DFT results

[PET-OMat-S (machine-learned potential)] monoclinic CuCdGaS3 (Cm, No. 8): volume = 21.3 Å^3/atom
[HSE06 hybrid DFT] γ-trititanium pentoxide (C2/c, No. 15), substitutional Cu impurity at the Ti site (site 2 of 2), 1 out of 12: electronic DOS in a window of about ±0.4 eV centered on the Fermi energy = 0.159 states/eV per atom
[r2SCAN meta-GGA] RuPdGa2 (Fm-3m), Fe substituting for Ru, 1 in 8: unit-cell edge length a = 6.049 Å, average distance from the dopant site to its 8 nearest neighbors = 2.588 Å, relative change in volume per atom = -0.294 %
[r2SCAN meta-GGA] Li2CdGe (Fm-3m), (110) surface, 9.0 Å film: electronic DOS in a window of about ±0.2 eV centered on the Fermi energy = 0.237 states/eV per atom
[HISS] Rb2NiAs2 (Cmcm), (100) surface, 13.5 Å film: electron affinity χ = 2.11 eV
[WC] monoclinic Ta5Fe (C2/m, No. 12): magnetic moment = 0.03 μ_B/atom
[GW (G0W0@r2SCAN)] cubic SiN2 (Pa-3, No. 205): theoretical maximum gap around the Fermi energy = 7.136 eV, theoretical energy separation between the highest filled and lowest empty states = 7.136 eV
[DFT-LDA] rhombohedral MgNiO3(0001) (R-3, No. 148), t_film = 13.5 Å: ionization potential = 6.90 eV
[BEEF-vdW] tetragonal Cd4ZnS4Te(100) (I-4m2, No. 119), t_film = 4.1 Å: ionization potential = 5.35 eV
[HSE06 hybrid DFT] Ti2N2S (Cmc21), (010) surface, 11.8 Å film: electron affinity χ = 4.03 eV
[DFT-LDA] rhombohedral Al4Nb3C6 (R-3m, No. 166), neutral vacancy on the C sublattice (next to 3 Al and 3 Nb), 52-atom host supercell, chemical potentials taken from the elemental phases (remark: doubtful: it includes the strain energy of another functional's geometry): formation energy E_f = 0.83 eV
[HSEsol] V3S2, substitutional Ti impurity at the vanadium site (13-fold site) in a sheet, 16.7% Ti substitution: electronic DOS in a window of about ±0.4 eV centered on the Fermi energy = 0.447 states/eV per atom
[HSE06 hybrid DFT] monoclinic AuCuNi3Sn2(010) (Cm, No. 8), t_film = 5.9 Å: electronic DOS in a window of about ±0.2 eV centered on the Fermi energy = 0.402 states/eV per atom
[DD-r2SCANH] monoclinic WO3 (P21/c), La substituting for W (site 2 of 2), 1 in 8: theoretical maximum gap around the Fermi energy = 2.237 eV, theoretical energy separation between the highest filled and lowest empty states = 2.237 eV, net spin magnetic moment per cell = 1 Bohr magnetons, maximum site-projected spin moment = 0.885 Bohr magnetons [experiment: WO3 (P21/c): band gap 2.8 eV (n-type)]
[MS-PBEl] SrPt3Al2 (P6/mmm), Si substituting for Al, 25% Si (remark: doubtful): electronic DOS in a window of about ±0.4 eV centered on the Fermi energy = 0.293 states/eV per atom
[r2SCAN meta-GGA] RhIn4 (P2/m), neutral In interstitial, 30-atom cell: largest host-atom relaxation distance = 0.342 Å